First-principles data

Within HSE06, Sr2Si5N8 (Cc) is found to have a theoretical VBM–CBM gap of 4.55 eV. Experiment gives Sr2Si5N8 (Pmn21) an optical gap of 4.4 eV (approximate, reflection spectrum).